First-principles data

We ran vdW-DF2 on Ag3 Sb1 [P-6m2, #187] (+1% biaxial strain in the (0001) plane) and found that its total energy per atom referenced to zero strain is 0.872 meV atom⁻¹ and its half-trace of the in-plane stress tensor (compression negative) is 0.496 GPa.

We ran PET-OMat-S (machine-learned potential) on Nb1 O5 V1 [Pmn21, #31] and found that its mean atomic volume is 13.8 A^3/atom.

When Al1 As3 P4 Sb6 [R3m, #160] is calculated with WC, the density of states N(E) averaged over approximately EF ± 0.4 eV is 0.205 states/eV per atom.

We ran EAM (force field) on alpha-Zr [P63/mmc] (+3% biaxial strain in the (10-10) plane) and found that its total energy per atom referenced to zero strain is 19.52 meV atom⁻¹ and its half-trace of the in-plane stress tensor (compression negative) is 4.413 GPa.

We ran PBE+D3(BJ) on AlPS4 [P-42c] (+2.4% biaxial strain in the (001) plane, other dimensions held) (remark: without LO-TO splitting) and found that its highest phonon wavenumber at q = 0 (without LO–TO splitting) is 569 cm⁻¹.

When Cd1 O2 Pb1 [P4mm, #99] (at 3 GPa) is calculated with DFT-PBEsol, the computed VBM–CBM gap is 1.29 eV.

We ran DFT-PBEsol on Al1 Fe1 La2 O6 [P4/mmm, #123] and found that its mean atomic volume is 10.9 A^3/atom.

We ran DFT-PBE on Al2 Hf1 O6 Sn1 [P4/mmm, #123] and found that its C33 is 312.3 GPa, its C44 is 126.3 GPa, its Poisson's ratio (Voigt–Reuss–Hill average) is 0.249, its aggregate compressional wave velocity VP is 6.947 km/s, its polycrystalline transverse sound velocity is 4.018 km/s and its θD from elastic constants is 610.0 K.